{"formula": "wurtzite BeO", "case": "Pt at the Be position (Pt_Be)", "xc": "r²SCAN", "shortest Pt–O bond length, q = -2 [Å]": 1.99, "magnitude of the Pt displacement from its lattice site for defect charge -2 [Å]": 0.46, "shortest Pt–Be bond length, q = -4 [Å]": 2.16, "magnitude of the Pt displacement from its lattice site for defect charge -4 [Å]": 0.11}
{"formula": "ZnInGaO4", "sg": "R3m", "case": "interstitial Pt", "xc": "HSE", "shortest Pt–O bond length, q = 0 [Å]": 1.97}